First-principles data

B-type NiSi2 contact to 3 × 10²⁰ cm⁻³ doped Si with 1/3 monolayer of P in atomic plane 0
functional: PBEsol interface lineup with HSE06 bulk band edges including spin-orbit coupling
electron barrier height: 0.533 eV

CoSi2 on Si, type B, doped to 3 × 10²⁰ cm⁻³
functional: PBE
electron barrier height: 0.385 eV
separation work: 2.79 J m-2
depth of the Fermi energy within the bands of the slab itself: 0.00 eV
log₁₀(n-type contact resistivity ρc): -9.01 Ω cm²
base-10 logarithm of the contact resistivity to p-type material: -8.98 Ω cm²

Y3Si5 contact to 3 × 10²⁰ cm⁻³ doped Si
functional: PBE
electron barrier height: 0.0499 eV
separation work: 2.64 J m-2
depth of the Fermi energy within the bands of the slab itself: 0.00 eV
log₁₀(n-type contact resistivity ρc): -9.36 Ω cm²